{"compound": "interstitial H near the interface of pseudomorphic Si0.5Ge0.5 on Si(001)", "system": "6.8 Å into the Si from interface 1, bonded to 2 Si at charge +1, bonded to 1 Si at charge -1", "method": "HISS", "remark": "one site in one model; a metastable level in HSE06; the same calculation in HSE06 missed its lab check", "transition level above valence band of Si0.5Ge0.5 (+1/0) [eV]": 0.64, "transition level above valence band of Si0.5Ge0.5 (0/-1) [eV]": 0.37}
{"compound": "vacant O site near the interface of SiO2 on the (001) surface of Si0.5Ge0.5 strained to Si", "system": "0.7 Å deep in the a-SiO2 layer measured from interface 2, bonded to 2 Si", "method": "HISS", "remark": "one site in one model; one charge is only metastable; the same calculation in HSE06 missed its lab check", "transition level above valence band of Si0.5Ge0.5 (+2/+1) [eV]": -0.40, "transition level above valence band of Si0.5Ge0.5 (+2/0) [eV]": -1.10, "transition level above valence band of Si0.5Ge0.5 (+1/0) [eV]": -1.79}